Task: estimate the transition-state theory on rev-vdW-DF2//r2SCAN+rVV10 result for the reaction MoF6 → MoF5* + F* at a full inhibitor layer of butylphosphonic acid (bound by BuPO3H2 → PC4H10O3* + ½ H2; 5.9 per nm²) on clean molybdenum (110) surface (1.54 nm² cell, gas at 10 Pa) (remark: not checked against measurements; a structure isn't fully relaxed; each molecule is taken to wait as the bound ion; from a constrained structure, not a true saddle; its electronic state is in doubt; the adsorbed precursor is ionized, so this holds only at about one per cell; the final products' energy is unknown; the inhibitors move aside, over an unknown barrier; with estimated vibrations).
Answer: lg(r_net / s⁻¹) per site, competing pathways excluded, T = 250 °C -50.3, lg(r_net / s⁻¹) per site, competing pathways excluded, T = 400 °C -38.7 and lg(r_net / s⁻¹) per site, competing pathways excluded, T = 550 °C -31.4